Calculated properties

compound & symmetry & case & functional & remark & result \\
\hline
hexagonal GaS & P$\bar{6}$m2 & substitutional chlorine impurity at the sulfur site, 2i, frac. coords. 2/3 1/3 0.15 & r2SCAN+rVV10 with HSE06 band edges & - & emission width at 300 K (hole capture at charge 0) 0.43 eV \\
zircon-type ScVO4 & I41/amd & interstitial V & r2SCAN with HSE06 band edges & further charges may be stable & emission width at 300 K (hole capture at charge +2) 0.53 eV \\
orthorhombic CuYS$_{2}$ & Pnma & sulfur-site vacancy, Wyck. 4c, x/a = 0.3, y/b = 0.25, z/c = 0.26 & r2SCAN with HSE06 band edges & further charges may be stable & emission width at 300 K (hole capture at charge +1) 0.44 eV \\
BeSnAsP & I212121 & As vacancy & r2SCAN with HSE06 band edges & - & emission width at 300 K (hole capture at charge -1) 0.24 eV \\
tetragonal SnBe$_{2}$SiAs$_{4}$ & I$\bar{4}$ & arsenic-site vacancy & r2SCAN with HSE06 band edges & - & emission width at 300 K (electron capture at charge +1) 0.26 eV \\
orthorhombic VMg$_{2}$N$_{3}$ & Cmc2$_{1}$ & substitutional molybdenum impurity at the vanadium site & r2SCAN with HSE06 band edges & further charges may be stable & emission width at 300 K (hole capture at charge 0) 0.48 eV \\
tetragonal AlCuBr$_{4}$ & P$\bar{4}$2c & aluminum-on-copper antisite defect & r2SCAN+rVV10 with HSE06 band edges & further charges may be stable & emission width at 300 K (electron capture at charge +2) 0.59 eV \\
monoclinic In$_{2}$CaF$_{8}$ & C2/m & substitutional tin impurity at the indium site & r2SCAN with HSE06 band edges & - & emission width at 300 K (hole capture at charge -1) 0.83 eV \\